Calculated properties

| compound | system | functional | remark | result |
|---|---|---|---|---|
| methylated amorphous SiO2 (a model of SiOCH), with 2.8 Si-CH3 and 1.4 OH per nm² | reaction [C4H10O3Si]H* + Ru(EtCp)2 → [C4H10O3Si]Ru(EtCp)* + EtCpH (Ru(EtCp)2 = bis(ethylcyclopentadienyl)ruthenium) at a full inhibitor layer of butyltrihydroxysilane (bound by Si(nBu)(OH)3 → SiC4H11O3* + H*; 2.8 per nm²), less one molecule per cell,, 1.45 nm² cell | ωB97M-V//r2SCAN+rVV10 | not checked against measurements; an unconfirmed saddle; one patch of a glass that a learned potential made; the slab may have a lower form | transition-state energy (relative to the separated reactants) 1.04 eV; activation barrier (from the adsorbed state) 2.07 eV |
| clean (0001) facet of Ru | reaction [C6H17NSi2]H* + Ru(EtCp)2 → [C6H17NSi2]Ru(EtCp)* + EtCpH (Ru(EtCp)2 = bis(ethylcyclopentadienyl)ruthenium) at a full inhibitor layer of hexamethyldisilazane (bound by SiMe3(NHSiMe3) → Si2C6H18N* + ½ H2; 1.9 per nm²), less one molecule per cell,, supercell area of 1.57 nm² | optB88-vdW//r2SCAN+rVV10 | not checked against measurements; other bonds change too | transition-state energy (relative to the separated reactants) 1.41 eV; reaction energy (from the separated reactants to the adsorbed products) 0.88 eV; reaction energy (from the separated reactants to the separated products) 2.08 eV |